Calculated properties

Formula  Symmetry  System  Theory  Remark  Result
3C-SiC  -  beryllium-for-silicon substitution (BeSi), q = -1, 1 unpaired spin, defect density 1e20 cm⁻³, without phonon-carrier scattering  HSE06 (partly with r2SCAN force constants) + T-matrix and Boltzmann transport  the same calculation in r2SCAN missed its lab check on dopants that give free carriers; leaves out scattering by the defect's spin or reorientation; from a small supercell, whose images affect the defect strongly  average phonon-defect relaxation rate 1/τ at 2 THz, mass mismatch only 0.029 ns⁻¹; average phonon-defect relaxation rate 1/τ at 3 THz, mass mismatch only 0.15 ns⁻¹; average phonon-defect relaxation rate 1/τ at 4 THz, mass mismatch only 0.48 ns⁻¹; average phonon-defect relaxation rate 1/τ at 6 THz, mass mismatch only 2.5 ns⁻¹; average phonon-defect relaxation rate 1/τ at 8 THz, mass mismatch only 9.5 ns⁻¹; average phonon-defect relaxation rate 1/τ at 12 THz, mass mismatch only 67 ns⁻¹
diamond cubic Si  Fd-3m  Ta on Si's site, charge +1, Ta relaxed off the site, no free-carrier scattering, 1e20 defects/cm³  r2SCAN + T-matrix and Boltzmann transport  this method missed its lab check on dopants that give free carriers  average phonon-defect relaxation rate 1/τ at 1 THz, mass mismatch only 1.0 ns⁻¹; average phonon-defect relaxation rate 1/τ at 1.5 THz, mass mismatch only 9.0 ns⁻¹; average phonon-defect relaxation rate 1/τ at 2 THz, mass mismatch only 88 ns⁻¹; average phonon-defect relaxation rate 1/τ at 3 THz, mass mismatch only 190 ns⁻¹; average phonon-defect relaxation rate 1/τ at 4 THz, mass mismatch only 78 ns⁻¹; average phonon-defect relaxation rate 1/τ at 6 THz, mass mismatch only 72 ns⁻¹
β-Si₃N₄  -  platinum-for-silicon substitution (PtSi), defect charge -4, Pt in a relaxed off-site position, scattering by free carriers excluded, 1e20 defects per cm³  HSE06 (partly with r2SCAN force constants) + T-matrix and Boltzmann transport  the same calculation in r2SCAN missed its lab check on dopants that give free carriers; this method makes the pure crystal's conductivity far too high  average phonon-defect relaxation rate 1/τ at 2 THz, mass mismatch only 7.8 ns⁻¹; average phonon-defect relaxation rate 1/τ at 3 THz, mass mismatch only 110 ns⁻¹; average phonon-defect relaxation rate 1/τ at 4 THz, mass mismatch only 440 ns⁻¹; average phonon-defect relaxation rate 1/τ at 6 THz, mass mismatch only 140 ns⁻¹; average phonon-defect relaxation rate 1/τ at 8 THz, mass mismatch only 82 ns⁻¹; average phonon-defect relaxation rate 1/τ at 12 THz, mass mismatch only 72 ns⁻¹
Al1 Sb1  F4̄3m  tellurium-for-antimony substitution (TeSb), charge state +1, free-carrier scattering neglected, defect concentration 1 × 10²⁰ cm⁻³  r2SCAN + T-matrix and Boltzmann transport  this method missed its lab check on dopants that give free carriers  average phonon-defect relaxation rate 1/τ at 0.5 THz, mass mismatch only 0.00016 ns⁻¹; average phonon-defect relaxation rate 1/τ at 1 THz, mass mismatch only 0.0034 ns⁻¹; average phonon-defect relaxation rate 1/τ at 1.5 THz, mass mismatch only 0.038 ns⁻¹; average phonon-defect relaxation rate 1/τ at 2 THz, mass mismatch only 0.21 ns⁻¹; average phonon-defect relaxation rate 1/τ at 3 THz, mass mismatch only 0.27 ns⁻¹
Ga1 In1 O4 Zn1  R3m  arsenic-for-zinc substitution (AsZn), ordered structure, +3 charge state, defect concentration 1×10²⁰ cm⁻³, electron-phonon scattering neglected  HSE06 (partly with r2SCAN force constants) + T-matrix and Boltzmann transport  the same calculation in r2SCAN missed its lab check on dopants that give free carriers; the real, disordered material conducts heat much less well  average phonon-defect relaxation rate 1/τ at 0.5 THz, mass mismatch only 0.00010 ns⁻¹; average phonon-defect relaxation rate 1/τ at 1 THz, mass mismatch only 0.0018 ns⁻¹; average phonon-defect relaxation rate 1/τ at 1.5 THz, mass mismatch only 0.010 ns⁻¹; average phonon-defect relaxation rate 1/τ at 2 THz, mass mismatch only 0.044 ns⁻¹; average phonon-defect relaxation rate 1/τ at 3 THz, mass mismatch only 0.63 ns⁻¹; average phonon-defect relaxation rate 1/τ at 4 THz, mass mismatch only 2.9 ns⁻¹
beta-Ga2O3  C2/m  Mg on Ga's site, octahedral Ga site, charge -1, no free-carrier scattering, 1e20 defects/cm³  r2SCAN + T-matrix and Boltzmann transport  this method missed its lab check on dopants that give free carriers  average phonon-defect relaxation rate 1/τ at 1.5 THz, mass mismatch only 0.16 ns⁻¹; average phonon-defect relaxation rate 1/τ at 2 THz, mass mismatch only 0.56 ns⁻¹; average phonon-defect relaxation rate 1/τ at 3 THz, mass mismatch only 2.3 ns⁻¹; average phonon-defect relaxation rate 1/τ at 4 THz, mass mismatch only 11 ns⁻¹; average phonon-defect relaxation rate 1/τ at 6 THz, mass mismatch only 41 ns⁻¹
corundum (Al₂O₃)  -  hydrogen-for-oxygen substitution (HO), charge state +1, free-carrier scattering neglected, defect concentration 1 × 10²⁰ cm⁻³  r2SCAN + T-matrix and Boltzmann transport  this method missed its lab check on dopants that give free carriers  average phonon-defect relaxation rate 1/τ at 2 THz, mass mismatch only 0.020 ns⁻¹; average phonon-defect relaxation rate 1/τ at 3 THz, mass mismatch only 0.095 ns⁻¹; average phonon-defect relaxation rate 1/τ at 4 THz, mass mismatch only 0.28 ns⁻¹; average phonon-defect relaxation rate 1/τ at 6 THz, mass mismatch only 1.2 ns⁻¹; average phonon-defect relaxation rate 1/τ at 8 THz, mass mismatch only 2.5 ns⁻¹; average phonon-defect relaxation rate 1/τ at 12 THz, mass mismatch only 12 ns⁻¹
rock-salt MgO  -  bromine-for-oxygen substitution (BrO), charge state +1, free-carrier scattering neglected, defect concentration 1 × 10²⁰ cm⁻³  r2SCAN + T-matrix and Boltzmann transport  this method missed its lab check on dopants that give free carriers  average phonon-defect relaxation rate 1/τ at 2 THz, mass mismatch only 0.74 ns⁻¹; average phonon-defect relaxation rate 1/τ at 3 THz, mass mismatch only 5.4 ns⁻¹; average phonon-defect relaxation rate 1/τ at 4 THz, mass mismatch only 33 ns⁻¹; average phonon-defect relaxation rate 1/τ at 6 THz, mass mismatch only 170 ns⁻¹; average phonon-defect relaxation rate 1/τ at 8 THz, mass mismatch only 30 ns⁻¹; average phonon-defect relaxation rate 1/τ at 12 THz, mass mismatch only 18 ns⁻¹
zinc-blende GaAs  -  erbium-for-gallium substitution (ErGa), charge state 0, 1×10²⁰ defects per cm³  HSE06 (partly with r2SCAN force constants) + T-matrix and Boltzmann transport  the same calculation in r2SCAN missed its lab check; from a small supercell, whose images affect the defect strongly  average phonon-defect relaxation rate 1/τ at 0.5 THz, mass mismatch only 0.022 ns⁻¹; average phonon-defect relaxation rate 1/τ at 1 THz, mass mismatch only 0.54 ns⁻¹; average phonon-defect relaxation rate 1/τ at 1.5 THz, mass mismatch only 8.1 ns⁻¹; average phonon-defect relaxation rate 1/τ at 2 THz, mass mismatch only 56 ns⁻¹; average phonon-defect relaxation rate 1/τ at 3 THz, mass mismatch only 21 ns⁻¹; average phonon-defect relaxation rate 1/τ at 4 THz, mass mismatch only 5.7 ns⁻¹
baddeleyite-type HfO₂  -  carbon-for-oxygen substitution (CO), O site with CN = 3, charge q = +4, C off-site after optimization, akin to a close interstitial–vacancy pair, carrier scattering excluded, defect conc. 1E20/cm³  PBEsol (partly with r2SCAN force constants) + T-matrix and Boltzmann transport  the same calculation in r2SCAN missed its lab check on dopants that give free carriers; the host's anharmonic force constants fit less well than usual  average phonon-defect relaxation rate 1/τ at 1.5 THz, mass mismatch only 0.00064 ns⁻¹; average phonon-defect relaxation rate 1/τ at 2 THz, mass mismatch only 0.0019 ns⁻¹; average phonon-defect relaxation rate 1/τ at 3 THz, mass mismatch only 0.011 ns⁻¹; average phonon-defect relaxation rate 1/τ at 4 THz, mass mismatch only 0.070 ns⁻¹; average phonon-defect relaxation rate 1/τ at 6 THz, mass mismatch only 1.1 ns⁻¹; average phonon-defect relaxation rate 1/τ at 8 THz, mass mismatch only 16 ns⁻¹
diamond-cubic Ge  -  substitutional hafnium impurity (HfGe), neutral, off-site Hf, vacancy–interstitial-like, defect concentration 1×10²⁰ cm⁻³  r2SCAN + T-matrix and Boltzmann transport  this method missed its lab check; rough, as its electronic state depends on the k-points  average phonon-defect relaxation rate 1/τ at 0.5 THz, mass mismatch only 0.025 ns⁻¹; average phonon-defect relaxation rate 1/τ at 1 THz, mass mismatch only 0.56 ns⁻¹; average phonon-defect relaxation rate 1/τ at 1.5 THz, mass mismatch only 7.1 ns⁻¹; average phonon-defect relaxation rate 1/τ at 2 THz, mass mismatch only 54 ns⁻¹; average phonon-defect relaxation rate 1/τ at 3 THz, mass mismatch only 21 ns⁻¹; average phonon-defect relaxation rate 1/τ at 4 THz, mass mismatch only 8.2 ns⁻¹
cubic InAs  F4̄3m  silicon-for-arsenic substitution (SiAs), charge state -1, free-carrier scattering neglected, defect concentration 1 × 10²⁰ cm⁻³  r2SCAN + T-matrix and Boltzmann transport  this method missed its lab check on dopants that give free carriers; the host's gap nearly or wholly closes in this functional  average phonon-defect relaxation rate 1/τ at 0.5 THz, mass mismatch only 0.010 ns⁻¹; average phonon-defect relaxation rate 1/τ at 1 THz, mass mismatch only 0.22 ns⁻¹; average phonon-defect relaxation rate 1/τ at 1.5 THz, mass mismatch only 2.7 ns⁻¹; average phonon-defect relaxation rate 1/τ at 2 THz, mass mismatch only 4.4 ns⁻¹
zinc-blende InP  F-43m  W on In's site, charge +1, 2 unpaired electrons, no free-carrier scattering, 1e20 defects/cm³  HSE06 (partly with r2SCAN force constants) + T-matrix and Boltzmann transport  the same calculation in r2SCAN missed its lab check on dopants that give free carriers; leaves out scattering by the defect's spin or reorientation  average phonon-defect relaxation rate 1/τ at 0.5 THz, mass mismatch only 0.018 ns⁻¹; average phonon-defect relaxation rate 1/τ at 1 THz, mass mismatch only 0.50 ns⁻¹; average phonon-defect relaxation rate 1/τ at 1.5 THz, mass mismatch only 10 ns⁻¹; average phonon-defect relaxation rate 1/τ at 2 THz, mass mismatch only 25 ns⁻¹; average phonon-defect relaxation rate 1/τ at 3 THz, mass mismatch only 12 ns⁻¹
wurtzite ZnO  -  arsenic-for-zinc substitution (AsZn), charge state +1, free-carrier scattering neglected, defect concentration 1 × 10²⁰ cm⁻³  HSE06 (partly with r2SCAN force constants) + T-matrix and Boltzmann transport  the same calculation in r2SCAN missed its lab check on dopants that give free carriers; the longest shear waves are probably too slow  average phonon-defect relaxation rate 1/τ at 0.5 THz, mass mismatch only 0.00023 ns⁻¹; average phonon-defect relaxation rate 1/τ at 1 THz, mass mismatch only 0.0036 ns⁻¹
cubic AlAs  -  germanium-for-aluminum substitution (GeAl), charge state +1, free-carrier scattering neglected, defect concentration 1 × 10²⁰ cm⁻³  PBEsol (partly with r2SCAN force constants) + T-matrix and Boltzmann transport  the same calculation in r2SCAN missed its lab check on dopants that give free carriers  average phonon-defect relaxation rate 1/τ at 0.5 THz, mass mismatch only 0.0076 ns⁻¹; average phonon-defect relaxation rate 1/τ at 1 THz, mass mismatch only 0.16 ns⁻¹; average phonon-defect relaxation rate 1/τ at 1.5 THz, mass mismatch only 1.4 ns⁻¹; average phonon-defect relaxation rate 1/τ at 2 THz, mass mismatch only 13 ns⁻¹; average phonon-defect relaxation rate 1/τ at 3 THz, mass mismatch only 16 ns⁻¹; average phonon-defect relaxation rate 1/τ at 4 THz, mass mismatch only 13 ns⁻¹
zinc-blende AlP  F-43m  Sb on Al's site, neutral, 1e20 defects/cm³  r2SCAN + T-matrix and Boltzmann transport  this method missed its lab check  average phonon-defect relaxation rate 1/τ at 1 THz, mass mismatch only 0.52 ns⁻¹; average phonon-defect relaxation rate 1/τ at 1.5 THz, mass mismatch only 4.0 ns⁻¹; average phonon-defect relaxation rate 1/τ at 2 THz, mass mismatch only 28 ns⁻¹; average phonon-defect relaxation rate 1/τ at 3 THz, mass mismatch only 220 ns⁻¹; average phonon-defect relaxation rate 1/τ at 4 THz, mass mismatch only 73 ns⁻¹; average phonon-defect relaxation rate 1/τ at 6 THz, mass mismatch only 58 ns⁻¹
2H-AlN  -  oxygen-for-nitrogen substitution (ON), defect charge -1, O in a relaxed off-site position, scattering by free carriers excluded, 1e20 defects per cm³  PBEsol (partly with r2SCAN force constants) + T-matrix and Boltzmann transport  the same calculation in r2SCAN missed its lab check on dopants that give free carriers  average phonon-defect relaxation rate 1/τ at 2 THz, mass mismatch only 0.00071 ns⁻¹; average phonon-defect relaxation rate 1/τ at 3 THz, mass mismatch only 0.0036 ns⁻¹; average phonon-defect relaxation rate 1/τ at 4 THz, mass mismatch only 0.012 ns⁻¹; average phonon-defect relaxation rate 1/τ at 6 THz, mass mismatch only 0.075 ns⁻¹; average phonon-defect relaxation rate 1/τ at 8 THz, mass mismatch only 0.26 ns⁻¹; average phonon-defect relaxation rate 1/τ at 12 THz, mass mismatch only 0.16 ns⁻¹
alpha-BeO  -  gallium-for-beryllium substitution (GaBe), charge state +1, free-carrier scattering neglected, defect concentration 1 × 10²⁰ cm⁻³  PBEsol (partly with r2SCAN force constants) + T-matrix and Boltzmann transport  the same calculation in r2SCAN missed its lab check on dopants that give free carriers  average phonon-defect relaxation rate 1/τ at 3 THz, mass mismatch only 4.3 ns⁻¹; average phonon-defect relaxation rate 1/τ at 4 THz, mass mismatch only 26 ns⁻¹; average phonon-defect relaxation rate 1/τ at 6 THz, mass mismatch only 360 ns⁻¹; average phonon-defect relaxation rate 1/τ at 8 THz, mass mismatch only 92 ns⁻¹; average phonon-defect relaxation rate 1/τ at 12 THz, mass mismatch only 56 ns⁻¹; average phonon-defect relaxation rate 1/τ at 16 THz, mass mismatch only 74 ns⁻¹
cubic diamond (C)  -  substitutional platinum impurity (PtC), q = -1, S = 3/2, without phonon–carrier scattering, n_def = 1×10²⁰ cm⁻³  HSE06 (partly with r2SCAN force constants) + T-matrix and Boltzmann transport  the same calculation in r2SCAN missed its lab check on dopants that give free carriers; leaves out scattering by the defect's spin or reorientation; from a small supercell, whose images affect the defect strongly  average phonon-defect relaxation rate 1/τ at 4 THz, mass mismatch only 30 ns⁻¹; average phonon-defect relaxation rate 1/τ at 6 THz, mass mismatch only 1600 ns⁻¹; average phonon-defect relaxation rate 1/τ at 8 THz, mass mismatch only 230 ns⁻¹; average phonon-defect relaxation rate 1/τ at 12 THz, mass mismatch only 76 ns⁻¹; average phonon-defect relaxation rate 1/τ at 16 THz, mass mismatch only 55 ns⁻¹; average phonon-defect relaxation rate 1/τ at 24 THz, mass mismatch only 75 ns⁻¹
rutile GeO₂  P4₂/mnm  nitrogen-for-oxygen substitution (NO), charge state -1, free-carrier scattering neglected, defect concentration 1 × 10²⁰ cm⁻³  HSE06 (partly with r2SCAN force constants) + T-matrix and Boltzmann transport  the same calculation in r2SCAN missed its lab check on dopants that give free carriers  average phonon-defect relaxation rate 1/τ at 1.5 THz, mass mismatch only 0.00011 ns⁻¹; average phonon-defect relaxation rate 1/τ at 2 THz, mass mismatch only 0.00034 ns⁻¹; average phonon-defect relaxation rate 1/τ at 3 THz, mass mismatch only 0.0016 ns⁻¹; average phonon-defect relaxation rate 1/τ at 4 THz, mass mismatch only 0.0043 ns⁻¹; average phonon-defect relaxation rate 1/τ at 6 THz, mass mismatch only 0.027 ns⁻¹; average phonon-defect relaxation rate 1/τ at 8 THz, mass mismatch only 0.21 ns⁻¹
BN  F-43m  Si on N's site, charge +2, 3 unpaired electrons, no free-carrier scattering, 1e20 defects/cm³  PBEsol (partly with r2SCAN force constants) + T-matrix and Boltzmann transport  the same calculation in r2SCAN missed its lab check on dopants that give free carriers; leaves out scattering by the defect's spin or reorientation; from a small supercell, whose images affect the defect strongly  average phonon-defect relaxation rate 1/τ at 3 THz, mass mismatch only 0.031 ns⁻¹; average phonon-defect relaxation rate 1/τ at 4 THz, mass mismatch only 0.10 ns⁻¹; average phonon-defect relaxation rate 1/τ at 6 THz, mass mismatch only 0.63 ns⁻¹; average phonon-defect relaxation rate 1/τ at 8 THz, mass mismatch only 2.6 ns⁻¹; average phonon-defect relaxation rate 1/τ at 12 THz, mass mismatch only 32 ns⁻¹; average phonon-defect relaxation rate 1/τ at 16 THz, mass mismatch only 59 ns⁻¹